First-principles data

compound, space group, case, functional, remark, result
Ta8CN7, Fm-3m, C 1s core level, HSE06, -, EB referred to the Fermi level 283.50 eV
ordered CuAlTe1.5Se0.5, C2, -, r2SCAN+rVV10 and r2SCAN, signs depend on the cell's orientation, e34 0.02 C/m2; e36 -0.01 C/m2